Simulation summary

crystal  space group  system  method  remark  formation enthalpy [eV]
monoclinic Pt2S3Se5Ti2  Pm  neutral missing sulfur atom (site 1 of 3), relative to the pure elements, supercell of 24 atoms  HSE06+D3(BJ)  doubtful: it includes the strain energy of another functional's geometry  3.55
orthorhombic Pt5RhY2  Pbam  neutral missing platinum atom (site 1 of 3), relative to the pure elements, supercell of 32 atoms  GGA-PBEsol  -  1.86
tetragonal ordered RuGe0.125Si0.875  P4/mmm  neutral missing silicon atom (site 1 of 5), relative to the pure elements, supercell of 32 atoms  MACE-MPA-0 (machine-learned potential)  -  1.55
trigonal AsCNTi3  P-3m1  neutral nitrogen-on-arsenic antisite, relative to the pure elements, supercell of 48 atoms  MACE-MPA-0 (machine-learned potential)  -  0.66